DFT results

Compound, Case, Functional, Remark, "q(EF = E_VBM), Si [e]", Equilibrium defect charge for the Fermi level at EC of Si [e]
Si vacancy with added 3 H near the interface of SiO2 on Si(001) (model 3), "depth in Si = 3.4 Å, relative to interface 1", HSE06, one site in one model; shallow levels aren't counted, 1, -1
H interstitial near the Si4O5N2–Si(001) interface, "on the a-Si4O5N2 side, 0.5 Å from interface 1, bonds to Si: 1 at charge +1, 1 at charge -1", r²SCAN, one site in one model; shallow levels aren't counted; includes a wider rearrangement of the stack, 1, -1
N vacancy with added 2 H near the interface of Si3N4 on Si(001), "depth in Si = 0.1 Å, relative to interface 1", r²SCAN, one site in one model; shallow levels aren't counted, 1, 0.00
V_O near an interface of Hf0.5Zr0.5O2/SiO2/Si(001), "0.9 Å into the amorphous Hf0.5Zr0.5O2 from interface 3, the second interface of SiO2 with Hf0.5Zr0.5O2, at a site bonded to 1 Si + 2 Zr", HSE06, one site in one model; shallow levels aren't counted; includes a wider rearrangement of the stack; a lower structure may be missing, 2, 0.00
interstitial O near the interfaces of HfO2 on an interfacial SiO2 layer on Si(001), "defect 1.1 Å deep in amorphous SiO2 from its interface (no. 1) with the top surface of (001)-oriented Si, bonding to 2 Si at net charge 0 and 2 Si at -2", HISS, one site in one model; shallow levels aren't counted; the defect moves or rebonds away from this site; its depth differs with its charge, 0.00, -2